DFT results

Compound  Symmetry  Theory  Formation enthalpy [eV atom⁻¹]  observed
ferroelectric lithium niobate  R3c  r²SCAN+D4  -2.84  formation enthalpy = -1365.2 kJ/mol (hexagonal, 298 K)